GaLuO3 (Imm2) / RPBE / calculated bandgap: 3.4 eV
CdZn2Te3 (P3m1), +2% axial strain in the [1-100] direction / LDA / calculated lowest direct bandgap: 0.837 eV
WTe2 (tungsten telluride), ultrathin sheet / PBEsol / ionization potential (IP): 4.8 eV
magnesium metasilicate ilmenite, -1% axial strain in the [0001] direction / PET-OMat-S (machine-learned potential) / lowest optical phonon frequency at Γ (imaginary shown as negative): 274.2 cm^-1